Computed values

1. InGa3Se4 (P3m1): GW (G0W0 from PBE) calculated bandgap 1.48 eV
2. BaSrZr2O6 (Pmm2, #25), +3% uniaxial strain along [001]: r2SCAN calculated bandgap 3.99 eV
3. Fe2CoPt (Cmcm, #63): r2SCAN DOS within ~0.2 eV of EF 0.619 states/eV per atom, spin polarization P close to the Fermi level -59.50 %, max. atomic spin moment ms 3.013 Bohr magnetons
4. ScPb2NbO6 (Amm2, #38), -1% biaxial strain in the (001) plane: PBEsol static εr 44.0
5. Mg3CdCo2Te6 (Pm): SevenNet-l3i5 (machine-learned potential) (remark: without LO-TO splitting) highest phonon wavenumber at q = 0 (without LO–TO splitting) 262 cm-1
6. FeMn3Te4 (C2/m): PBE volume 22.4 Å3/atom
7. In2GaSe2S, sheet, +0.75% uniaxial strain along a shortest lattice vector: PBEsol calculated bandgap 1.56 eV
8. Be3Zn3SSe5 (P3m1, #156): PBE average electron effective mass 0.22 m0